First-principles data

Ta4CoP [P4/mcc] | r2SCAN+rVV10 | density of states within about 0.4 eV of the Fermi level: 0.640 states/eV per atom
rock salt ScS, substitutional Ta impurity at the Sc site, 1 in 16 | PBEsol | density of states within about 0.4 eV of the Fermi level: 0.549 states/eV per atom
tetragonal BaMgPt2In [I-4m2], substitutional Ni impurity at the Pt site, 10% Ni | HSE06 | density of states within about 0.4 eV of the Fermi level: 0.416 states/eV per atom
RhIn5 [Pmma], neutral In vacancy (site 1 of 4), 24-atom cell | r2SCAN+SOC | density of states within about 0.4 eV of the Fermi level: 0.418 states/eV per atom
tetragonal ordered In4.5Ga0.5Sn [P4/mmm] | PBEsol | density of states within about 0.4 eV of the Fermi level: 0.485 states/eV per atom
trigonal ZrPtSe2Te2 [P3m1], substitutional As impurity at the Se site (next to 3 Zr), 1 in 8 | rVV10 | density of states within about 0.4 eV of the Fermi level: 0.246 states/eV per atom
rhombohedral Rh3S8 [R-3] | r²SCAN | density of states within about 0.4 eV of the Fermi level: 0.342 states/eV per atom
Bi2CuO4 [I4/mmm] | r²SCAN | density of states within about 0.4 eV of the Fermi level: 0.203 states/eV per atom
tetragonal La2BiO2 [I4/mmm], substitutional Y impurity at the Bi site, 1 in 5 | PBEsol | density of states within about 0.4 eV of the Fermi level: 0.232 states/eV per atom
Zr6IrBiSb [P-6] | HSE06 | density of states within about 0.4 eV of the Fermi level: 0.541 states/eV per atom
cubic UTl3 [Pm-3m], substitutional Hf impurity at the U site, 1 in 8 | r²SCAN | density of states within about 0.4 eV of the Fermi level: 0.557 states/eV per atom | spin polarisation near the Fermi level: 3.48 % | net spin moment of the cell: 2.811 μB | largest spin moment on one atom: 2.678 μB
hexagonal Ta3PbS6 [P63/mcm], substitutional Sb impurity at the Ta site (site 1 of 2), 1 in 12 | HSE06 | density of states within about 0.4 eV of the Fermi level: 0.239 states/eV per atom
tetragonal V2Se [P4/nmm] | rVV10 | density of states within about 0.4 eV of the Fermi level: 0.840 states/eV per atom
orthorhombic MgCo2AsP [Fmm2] | LDA (VWN) | density of states within about 0.4 eV of the Fermi level: 0.627 states/eV per atom
rhombohedral Hf3ZrCr2Mn6 [R3m] | PBEsol | density of states within about 0.4 eV of the Fermi level: 1.030 states/eV per atom | spin polarisation near the Fermi level: 20.06 % | largest spin moment on one atom: 0.893 μB | energy of mixing from Zr2CrMn3 and Hf2CrMn3 in the R-3m structure: 0.530 meV/atom
trigonal NiCo2Pd [P3m1] | r²SCAN | density of states within about 0.4 eV of the Fermi level: 0.844 states/eV per atom | spin polarisation near the Fermi level: -68.53 % | largest spin moment on one atom: 1.932 μB
Co [Fm-3m], Hf substituting for Co, 12.5% Hf | r2SCAN+rVV10 | density of states within about 0.4 eV of the Fermi level: 0.598 states/eV per atom | spin polarisation near the Fermi level: -66.64 % | net spin moment of the cell: 10.58 μB | largest spin moment on one atom: 2.040 μB
Y3InN2 [P63/mmc], Bi substituting for Y (3-fold site), 1 in 18 | r²SCAN | density of states within about 0.4 eV of the Fermi level: 0.296 states/eV per atom
trigonal TaW3SSe7 [P3m1] | rev-vdW-DF2 | density of states within about 0.4 eV of the Fermi level: 0.212 states/eV per atom
tetragonal Sc2Ti2Sn2O [I4/mmm], neutral missing O atom, 35-atom cell | r²SCAN | density of states within about 0.4 eV of the Fermi level: 0.882 states/eV per atom
Y2Pt3AlSi4 [P-4m2], neutral N interstitial, 30-atom cell | BLYP | density of states within about 0.4 eV of the Fermi level: 0.317 states/eV per atom
trigonal TiTaN [P3m1], substitutional Zr impurity at the Ti site, 25% Zr | optPBE-vdW | density of states within about 0.4 eV of the Fermi level: 0.348 states/eV per atom
cubic RuPdGaAl [F-43m] | HSE06 | density of states within about 0.4 eV of the Fermi level: 0.279 states/eV per atom
La2Pt4NiGa3 [C222], Pb substituting for Ga (5-fold site), 1 in 9 | rev-vdW-DF2 | density of states within about 0.4 eV of the Fermi level: 0.620 states/eV per atom
tetragonal Ir2CuZn5 [I4/mmm], neutral Ir antisite on the Cu site, 32-atom cell | r2SCAN+SOC | density of states within about 0.4 eV of the Fermi level: 0.327 states/eV per atom
V3W2Al [P4/mmm], Tl substituting for Al, 1 in 4 | r2SCAN+D3(BJ)-ATM+SOC (remark: doubtful: the average over energy may be far from the value at the Fermi level itself, and can even change the other way) | density of states within about 0.4 eV of the Fermi level: 0.785 states/eV per atom
SnSi5C2Ge4 [P1], neutral C vacancy (next to 3 Si and 1 Sn), 24-atom cell | LDA | density of states within about 0.4 eV of the Fermi level: 0.210 states/eV per atom
monoclinic YSc3Pt4Ag4 [Cm] | HSE06 | density of states within about 0.4 eV of the Fermi level: 0.414 states/eV per atom | energy of mixing from YPtAg and ScPtAg in the Cmcm structure: 11.52 meV/atom
ScCu8Sn3 [P3m1], neutral Cu vacancy (site 4 of 4), 36-atom cell | HISS | density of states within about 0.4 eV of the Fermi level: 0.273 states/eV per atom
monoclinic Ti3VPd8 [C2/m] | HSE06 | density of states within about 0.4 eV of the Fermi level: 0.429 states/eV per atom | spin polarisation near the Fermi level: -4.06 % | largest spin moment on one atom: 2.074 μB
NiAs-type SnCu [P63/mmc], Ni substituting for Sn, 1 in 16 | PBEsol | density of states within about 0.4 eV of the Fermi level: 0.386 states/eV per atom
hexagonal Sc6Ni3PtCu6 [P-6] | r²SCAN | density of states within about 0.4 eV of the Fermi level: 0.667 states/eV per atom | energy of mixing from Sc3Ni2Cu3 and Sc3Pt2Cu3 in the P-62m structure: 4.446 meV/atom